Calculated properties

crystal & symmetry & method & result \\
\hline
Mg2Ru2Ga & P4/mbm & DFT-r2SCAN & Ru 4d projected DOS at the Fermi level (states/eV per Ru atom) 1.08; Ga 4s projected DOS at the Fermi level (states/eV per Ga atom) 0.015; Ga 4p projected DOS at the Fermi level (states/eV per Ga atom) 0.19 \\
CsCmS$_{2}$ & R-3m, No. 166 & r2SCAN+rVV10 & average Bader charge of Cs 0.78 e; ⟨q$_{Bader}$⟩(Cm) 1.86 e; average Bader charge of S -1.32 e \\